DFT results

Cu2SnS3 [Fdd2, No. 43], (010) slab, 11.4 Å film by GGA-PBEsol => surface formation energy 0.5 J/m^2
Au2Ag3Zn6 [C2/m, No. 12], (100) slab, 12.5 Å film by GAM (remark: doubtful: it includes the strain energy of another functional's geometry) => surface formation energy 0.5 J/m^2
CaMnSb2 [P4/nmm, No. 129], (100) slab, 10.7 Å film by HSE06 hybrid DFT (remark: not the ground state; doubtful: it includes the strain energy of another functional's geometry) => surface formation energy 0.9 J/m^2
TaIrSi [Pnma, No. 62], (110) slab, 4.9 Å film by PET-OMAD-S (machine-learned potential) => surface formation energy 2.5 J/m^2
ZrTi2Nb6 [C2/m], (010) surface, 9.2 Å film by r²SCAN+SOC (remark: doubtful: it includes the strain energy of another functional's geometry) => surface formation energy 2.0 J/m^2
Rb2MgClBr3 [Immm, No. 71], (100) slab, 12.5 Å film by PET-OMAD-S (machine-learned potential) => surface formation energy 0.2 J/m^2
Ta2Nb [P-3m1, No. 164], (10-10) slab, 8.0 Å film by LDA (VWN) (remark: doubtful: it includes the strain energy of another functional's geometry) => surface formation energy 3.0 J/m^2
Pd2In [Pnma, No. 62], (010) slab, 6.3 Å film by r²SCAN+SOC => surface formation energy 1.3 J/m^2
MgLa2P2 [P4/mbm, No. 127], (100) slab, 11.5 Å film by HSE12s (remark: doubtful: it includes the strain energy of another functional's geometry) => surface formation energy 1.6 J/m^2
Ni3AuSn6 [R-3m, No. 166], (11-20) slab, 6.4 Å film by GGA-PBEsol => surface formation energy 0.9 J/m^2
In3BiSe [P21/m], (100) surface, 13.0 Å film by GGA-PBEsol => surface formation energy 0.4 J/m^2
SrPdNiSb2 [P4/nmm, No. 129], (100) slab, 9.0 Å film by r2SCAN meta-GGA => surface formation energy 0.7 J/m^2
Mg4Pd3Au [R-3m, No. 166], (11-20) slab, 9.0 Å film by GGA-PBEsol => surface formation energy 1.2 J/m^2
CsRbOsO4 [I-4, No. 82], (100) slab, 16.6 Å film by r2SCAN meta-GGA => surface formation energy 0.2 J/m^2
KNaCd2Sb2 [P-3m1], (11-20) surface, 9.6 Å film by DFT-LDA (remark: doubtful: it includes the strain energy of another functional's geometry) => surface formation energy 0.4 J/m^2
YCu4P2 [P42/mnm, No. 136], (001) slab, 5.6 Å film by r²SCAN+SOC (remark: doubtful: it includes the strain energy of another functional's geometry) => surface formation energy 1.3 J/m^2
ThCr2Si2-type BaRh2As2, (101) slab, 11.5 Å film by WC (remark: doubtful: it includes the strain energy of another functional's geometry) => surface formation energy 1.1 J/m^2
Rh2ZnGe [P4/mmm, No. 123], (110) slab, 6.4 Å film by GGA-PBEsol => surface formation energy 1.4 J/m^2
Nb2WTiO8 [Cmmm, No. 65], (010) slab, 6.9 Å film by r2SCAN meta-GGA => surface formation energy 1.1 J/m^2
SrTaF7 [P21/m, No. 11], (010) slab, 14.4 Å film by HSE06 hybrid DFT => surface formation energy 0.2 J/m^2
ScZrPSe [R3m, No. 160], (11-20) slab, 5.5 Å film by GGA-PBEsol => surface formation energy 1.5 J/m^2
Ti3B4 [Immm, No. 71], (100) slab, 7.6 Å film by PET-OMat-S (machine-learned potential) => surface formation energy 3.4 J/m^2
La2Y2Ge2O [I4/mmm], (100) surface, 9.1 Å film by r2SCAN meta-GGA => surface formation energy 1.0 J/m^2
ThCuPO [P4/nmm, No. 129], (100) slab, 5.8 Å film by GGA-PBEsol => surface formation energy 1.7 J/m^2